First-principles data

SrTiO3 in the cubic Pm-3m structure with 3.7% of the Sr atoms replaced by La (6.2×10²⁰ cm⁻³), periodic array of neutral dopants, at the undoped r2SCAN lattice, no spin-orbit coupling by LAK on r2SCAN geometries (remark: the same calculation in HSE06 missed its lab check; forms that distort the whole host were lower) -> optical effective mass for the same electron doping modeled by a rigid Fermi-level shift in the undoped host 0.748 m0, unscreened plasma frequency ħω_p (rigid-band model of the undoped host, same electron density) 1.07 eV
F-43m BP with [Ge_B] = 2.7×10²¹ cm⁻³ (6.25% of B sites), periodic array of neutral dopants, at the undoped r2SCAN lattice, no spin-orbit coupling by LAK on r2SCAN geometries (remark: the same calculation in HSE06 missed its lab check) -> optical effective mass for the same electron doping modeled by a rigid Fermi-level shift in the undoped host 0.452 m0, unscreened plasma frequency ħω_p (rigid-band model of the undoped host, same electron density) 2.86 eV
Sn-doped InAlP2 (P-4m2, 1.4×10²¹ cm⁻³, 12.5% of In sites substituted), ordered alloy, periodic array of neutral dopants, at the undoped r2SCAN lattice, no spin-orbit coupling by DFT (r2SCAN) (remark: the same calculation in HSE06 missed its lab check) -> optical effective mass for the same electron doping modeled by a rigid Fermi-level shift in the undoped host 0.446 m0, unscreened plasma frequency ħω_p (rigid-band model of the undoped host, same electron density) 2.05 eV
AlP (F-43m) with Ge on 3.12% of the Al sites (7.6×10²⁰ cm⁻³), periodic array of neutral dopants, at the undoped r2SCAN lattice, no spin-orbit coupling by TASK on r2SCAN geometries (remark: the same calculation in HSE06 missed its lab check; dopant states pin the Fermi level, so the carrier count is an estimate) -> optical effective mass for the same electron doping modeled by a rigid Fermi-level shift in the undoped host 0.339 m0, unscreened plasma frequency ħω_p (rigid-band model of the undoped host, same electron density) 0.725 eV
4H-SiC:Bi (P63mc, 1.56% of C sites, [Bi] = 7.6×10²⁰ cm⁻³), periodic array of neutral dopants, site beside 4 Si (hexagonal), at the undoped r2SCAN lattice, site symmetry 3m, no spin-orbit coupling by DFT (r2SCAN) (remark: the same calculation in HSE06 missed its lab check; another form is close in energy, and other methods may prefer it) -> optical effective mass for the same electron doping modeled by a rigid Fermi-level shift in the undoped host 0.420 m0, unscreened plasma frequency ħω_p (rigid-band model of the undoped host, same electron density) 1.57 eV
InAlP2 (P-4m2) doped with silicon to 6.8×10²⁰ cm⁻³ (6.25% of the indium sites), ordered alloy, periodic array of neutral dopants, at the undoped r2SCAN lattice, no spin-orbit coupling by TASK on r2SCAN geometries (remark: the same calculation in HSE06 missed its lab check; the sampled k-points may miss some valleys) -> electron effective mass from the plasma frequency (undoped host in jellium, same n) 0.472 m0, unscreened ħω_p (undoped host, same electron count, jellium background) 1.41 eV
Cd-doped InAlP2 (P-4m2, 1.4×10²¹ cm⁻³, 12.5% of In sites substituted), ordered alloy, periodic array of neutral dopants, at the undoped r2SCAN lattice, no spin-orbit coupling by LAK on r2SCAN geometries (remark: the same calculation in HSE06 missed its lab check) -> rigid-band optical mass of the undoped host at the same hole density 0.733 m0, unscreened plasma frequency ħω_p (rigid-band model of the undoped host, same hole density) 1.60 eV
cubic BN (F-43m) with a 1.56% Ge fraction on the B sublattice (1.3×10²¹ cm⁻³), periodic array of neutral dopants, at the undoped r2SCAN lattice, no spin-orbit coupling by LAK on r2SCAN geometries (remark: the same calculation in HSE06 missed its lab check) -> optical effective mass for the same electron doping modeled by a rigid Fermi-level shift in the undoped host 0.426 m0, unscreened plasma frequency ħω_p (rigid-band model of the undoped host, same electron density) 2.07 eV